Simulation summary

crystal; case; functional; remark; ⁹¹Zr anisotropic hyperfine coupling constant b (A∥ = a + 2b) [MHz]
monoclinic zirconium oxide; W-for-Zr substitution, charge +1, spin 1/2, about C1 symmetry, nucleus: Zr with 7 O at 2.04 to 2.27 Å, 3.33 Å from the atom with the most spin; HSE; "hardly checked against measurements for such a metal; the isotropic part lacks core polarization"; -0.57